According to DFT-LDA, trigonal Ba3SrTa2O9 (space group P-3m1) ((0001) plane strained biaxially by -1.5%) has a directional harmonic mean hole mass ⟨1/m_h*⟩⁻¹ of 1.397 m0, an energy relative to the unstrained structure of 3.985 meV atom⁻¹ and an average in-plane normal stress (+ tensile, − compressive) of -2.891 GPa.
According to GGA-PBEsol, monoclinic BaSr2Zn3O6 (space group C2) has a directional harmonic mean hole mass ⟨1/m_h*⟩⁻¹ of 2.243 m0.
At the GGA-PBEsol level, trigonal LaYIn2O6 (space group P3m1) (at 9 GPa) shows a directional harmonic mean hole mass ⟨1/m_h*⟩⁻¹ of 3.589 m0.
According to rev-vdW-DF2, monoclinic SnPtS2Se2 (space group P2/m) (remark: doubtful: the gap is so narrow that the bands may be inverted) has a directional harmonic mean hole mass ⟨1/m_h*⟩⁻¹ of 0.261 m0.
At the r2SCAN meta-GGA level, a 2D form of PbS shows a directional harmonic mean hole mass ⟨1/m_h*⟩⁻¹ of 0.196 m0.
At the r2SCAN meta-GGA level, InGa5P3As3 (space group Cm) (-2.25% biaxial strain in the (001) plane) shows a directional harmonic mean hole mass ⟨1/m_h*⟩⁻¹ of 0.219 m0, an energy relative to the unstrained structure of 10.96 meV atom⁻¹ and an average in-plane normal stress (+ tensile, − compressive) of -3.553 GPa.
According to GGA-PBE, sphalerite ZnTe ((001) plane strained biaxially by +3.6%) has a directional harmonic mean hole mass ⟨1/m_h*⟩⁻¹ of 0.151 m0, an energy relative to the unstrained structure of 13.12 meV atom⁻¹ and an average in-plane normal stress (+ tensile, − compressive) of 1.950 GPa. Measurements on unstrained ZnTe (zincblende, F-43m) find a hole mass of 0.65 m_e.
At the GGA-PBE level, orthorhombic Cs3KRb2Cl3Br3 (space group Cmm2) (remark: doubtful) shows a directional harmonic mean hole mass ⟨1/m_h*⟩⁻¹ of 1.678 m0.